Simulation summary

Q: What does Stillinger-Weber (force field) give for ordered Cd0.2Zn0.8S0.2Se0.8 in R3m (-1.5% uniaxial strain along [0001])?
A: The E(ε) − E(0) is 1.505 meV per atom and the uniaxial stress (+ tensile, − compressive) is -1.365 GPa.